{"compound": "Bi2Sb2Se3STe2", "space_group": "Pm", "system": "+0.75% shear strain between [100] and [010]", "method": "HSE06@PBE", "theoretical smallest direct gap [eV]": 0.930}